Calculated properties

Q: What does r2SCAN meta-GGA give for MgTb<sub>2</sub> in I4/mmm, No. 139?
A: The G is 22 GPa and the E-modulus is 55 GPa.

Task: estimate the r²SCAN+rVV10 result for AlTe in P-3m1, No. 164.
Answer: layer exfoliation energy 14.1 meV/Å^2 and exfoliation energy E<sub>exf</sub> (dispersion term omitted) 2.2 meV/Å^2

Task: estimate the HSE06 hybrid DFT result for CuGaSe<sub>3</sub>Zn in Cm, No. 8.
Answer: net magnetic moment μ 0.0 Bohr magnetons per atom

Q: What does HSE06 hybrid DFT give for AgBr<sub>3</sub>Pb in R3c, No. 161?
A: The calculated band gap is 3.4 eV.